First-principles data

When Ni6FeSb in Cmmm is calculated with PBEsol, the aggregate compressional wave velocity VP is 5.692 km/s, the polycrystalline transverse sound velocity is 2.862 km/s and the Debye temperature from elastic constants is 423.2 K.